Within DFT-PBEsol, the band of the bend of OH bonded to Si (mixed with the Si-O stretch of OH bonded to Si; one mode per cell) at the reacting site after the step O-HfCl3* + H2Se → O-HfCl2(SeH)* + HCl (earlier: HfCl4 binds at O-H and loses Cl as HCl) on α-cristobalite SiO<sub>2</sub>(101) slab bearing 4.9 single silanols (≡Si-OH) per square nanometer of surface (A<sub>cell</sub> = 1.6 nm²) (remark: not checked against measurements; the product may have lower forms) is found to have an IR intensity per cell from the dynamic dipole normal to the surface of 30 km/mol. Within DFT-PBEsol, the band of the wag of NH2 bonded to Hf and Si (the 2nd highest in wavenumber of 3 such; one mode per cell) at the reacting site after the step N-H* + HfCl4 → N-HfCl3* + HCl on β-Si<sub>3</sub>N<sub>4</sub>(0001) functionalized with NH<sub>2</sub> at 6.0/nm² and NH at 6.0/nm² (A<sub>cell</sub> = 1.5 nm²) (remark: not checked against measurements; the product may have lower forms) is found to have an IR intensity per cell from the dynamic dipole normal to the surface of 2.4 km/mol. The band of the antisymmetric deformation of CH3 bonded to Si (2 modes per cell) at the reacting site after the step SiH3CH3(g) → SiH2CH3* + H* (at two bonded surface atoms (bare Si and bare Si)) on Si(110) surface with all other sites capped by H (A<sub>cell</sub> = 1.3 nm²) was studied in rev-vdW-DF2 (remark: not checked against measurements; the product may have lower forms), where its IR intensity per cell from the dynamic dipole normal to the surface equals 0.9 km/mol. Within DFT-PBEsol, the band of the skeletal bend at SiH2 bonded to N and O (mixed with the skeletal bend at C bonded to three C and N; rock of CH3 bonded to C; one mode per cell) at the reacting site before the step O-H* + O-SiH2(NHtBu)* → (O)2SiH2* + tBuNH2 (earlier: SiH2(NHtBu)2 binds at O-H and loses NHtBu as tBuNH2) on InGaZnO<sub>4</sub> (amorphous, surface OH: 6.9 nm⁻²) (A<sub>cell</sub> = 1.2 nm²) (remark: not checked against measurements; one small patch, and a learned potential made the glass) is found to have an IR intensity per cell from the dynamic dipole normal to the surface of 0.8 km/mol.